{"formula": "CsKSF6", "sg": "P312", "case": "on the lattice of CsKSeF6", "xc": "HSE06", "theoretical smallest direct gap [eV]": 5.300, "median energy of the optical transitions [eV]": 10.72}
{"formula": "PbCuPt2O6 (lead copper platinum oxide)", "sg": "Cmmm", "xc": "mTASK", "density of states within about 0.2 eV of the Fermi level [states/eV per atom]": 0.341, "spin polarisation near the Fermi level [%]": -43.87, "largest spin moment on one atom [μB]": 0.428}
{"formula": "Pb2YSbO6", "sg": "Fm-3m", "xc": "PBEsol", "formation energy [eV per atom]": -1.9}
{"formula": "MgSc2HfO6 (magnesium scandium hafnium oxide)", "sg": "R3", "xc": "PBEsol", "remark": "without LO-TO splitting", "highest zone-center phonon frequency [cm⁻¹]": 669}
{"formula": "BaTi2SnO6 (barium titanium tin oxide)", "sg": "P4/mmm", "xc": "r²SCAN", "theoretical band gap [eV]": 1.7}
{"formula": "post-aragonite CaCO3", "sg": "Pmmn", "case": "at 6 GPa", "xc": "rSCAN", "remark": "doubtful", "mean electron effective mass [electron masses]": 1.77}
{"formula": "HfVMo2N2 (hafnium vanadium molybdenum nitride)", "sg": "Amm2", "case": "on the lattice of TiVMo2N2", "xc": "LDA", "theoretical band gap [eV]": 0.0}
{"formula": "Sc3RhGaAl2SnGe", "sg": "Imm2", "xc": "PBEsol", "formation energy [eV per atom]": -0.8}
{"formula": "MnZnGa4O8 (manganese zinc gallium oxide)", "sg": "F-43m", "xc": "HSE03", "net magnetic moment [μB per atom]": 0.4}
{"formula": "Mg2NiAl", "sg": "P63/mmc", "case": "+1.5% uniaxial strain along [1-100]", "xc": "HSE06", "volume [Å³ per atom]": 17}
{"formula": "In5GaP4Sb2", "sg": "Cm", "case": "+1.6% biaxial strain in the (001) plane", "xc": "HSE06", "theoretical band gap [eV]": 0.4}
{"formula": "La2CCl2", "sg": "P-3m1", "xc": "HSE06+D3(BJ)", "mean electron effective mass [electron masses]": 0.53}
{"formula": "C6H3F3", "sg": "C2/c", "xc": "LDA", "theoretical smallest direct gap [eV]": 4.500}
{"formula": "Ba2PbTiO6", "sg": "Fm-3m", "case": "+3% biaxial strain in the (001) plane", "xc": "PBEsol", "energy relative to the unstrained cell [meV/atom]": 20.58, "mean in-plane stress, positive in tension [GPa]": 7.686}
{"formula": "Zr3SSe5", "sg": "Cm", "xc": "r2SCAN+rVV10", "formation energy [eV per atom]": -1.6}
{"formula": "Lu3NiAl3Ge2", "sg": "P-62m", "xc": "PBEsol", "volume [Å³ per atom]": 18}
{"formula": "Rh-Pd-Cu compound Rh6PdCu", "sg": "C2/m", "xc": "LDA", "remark": "doubtful: it includes the strain energy of another functional's geometry", "formation energy [eV per atom]": 0.1}
{"formula": "La-Pd-Ni compound LaPd3Ni2", "sg": "P6/mmm", "xc": "r²SCAN", "volume [Å³ per atom]": 17}
{"formula": "manganese molybdate", "sg": "C2/c", "xc": "PBEsol+DMFT", "remark": "not the ground state", "largest lasting moment of a d shell in the paramagnet [μB]": 4.792, "largest instantaneous moment of a d shell [μB]": 4.814}
{"formula": "PbTiH4 (lead titanium hydride)", "sg": "R-3m", "xc": "HSE06", "formation energy [eV per atom]": 0.1}
{"formula": "AuRhO2 (gold rhodium oxide)", "sg": "R-3m", "xc": "SevenNet-l3i5 (machine-learned potential)", "formation energy [eV per atom]": -0.5}
{"formula": "Pb3GeO5", "sg": "P-43m", "xc": "AK13", "remark": "doubtful", "hole mass (harmonic mean over directions) [m_e]": 0.823}
{"formula": "platinum(II,IV) oxide", "sg": "Pm-3n", "case": "-1.5% uniaxial strain along [001], other dimensions held", "xc": "SG4", "energy relative to the unstrained cell [meV/atom]": 3.352, "uniaxial stress, positive in tension [GPa]": -5.369}
{"formula": "TaTi2SiC4", "sg": "P3m1", "case": "-3% biaxial strain in the (10-10) plane", "xc": "r²SCAN", "lattice constant c [Å]": 10.55, "density [g/cm³]": 5.968, "mean distance to the nearest neighbour [Å]": 1.953, "shortest distance from C to its first shell of neighbours [Å]": 1.852, "longest distance from C to its first shell of neighbours [Å]": 2.098, "strain normal to the (10-10) plane [%]": 2.705}